{"formula": "Ni-Cu-Al compound NiCu₅Al₄", "sg": "P3m1, No. 156", "xc": "PBEsol+DMFT", "largest local d moment surviving at long times in the paramagnet [μ_B]": 0.238, "max. instantaneous d moment [μ_B]": 0.983, "quasi-particle mass in units of the bare band mass": 1.327}
{"formula": "Nb-Ni compound NbNi₂", "sg": "Fd-3m, No. 227", "xc": "PBEsol+DMFT", "largest local d moment surviving at long times in the paramagnet [μ_B]": 0.300, "max. instantaneous d moment [μ_B]": 1.782, "quasi-particle mass in units of the bare band mass": 1.358}
{"formula": "Co-Ni-Pd compound CoNi₂Pd", "sg": "P4/mmm, No. 123", "xc": "PBEsol+DMFT", "largest local d moment surviving at long times in the paramagnet [μ_B]": 1.358, "max. instantaneous d moment [μ_B]": 1.790, "quasi-particle mass in units of the bare band mass": 2.901}
{"formula": "Mn₂AuSnS₄ (manganese gold tin sulfide)", "sg": "I-42m, No. 121", "xc": "PBEsol+DMFT", "largest local d moment surviving at long times in the paramagnet [μ_B]": 4.168, "max. instantaneous d moment [μ_B]": 4.245}
{"formula": "Fe-Ni compound FeNi₅", "sg": "P4/mmm, No. 123", "case": "+1% biaxial strain in the (001) plane", "xc": "PBEsol+DMFT", "largest local d moment surviving at long times in the paramagnet [μ_B]": 2.216, "max. instantaneous d moment [μ_B]": 2.593}
{"formula": "K₂NbCl₂Br₄", "sg": "C2/m, No. 12", "case": "at 1 GPa", "xc": "PBEsol+DMFT", "largest local d moment surviving at long times in the paramagnet [μ_B]": 0.929, "max. instantaneous d moment [μ_B]": 1.651}
{"formula": "Pd₃ZnO₆ (palladium zinc oxide)", "sg": "Cmmm, No. 65", "case": "-1% uniaxial strain along [010]", "xc": "PBEsol+DMFT", "largest local d moment surviving at long times in the paramagnet [μ_B]": 0.000, "max. instantaneous d moment [μ_B]": 0.879}
{"formula": "MnAgIn₂Te₄ (manganese silver indium telluride)", "sg": "I-42m, No. 121", "case": "+1.5% biaxial strain in the (001) plane", "xc": "PBEsol+DMFT", "largest local d moment surviving at long times in the paramagnet [μ_B]": 3.968, "max. instantaneous d moment [μ_B]": 4.032}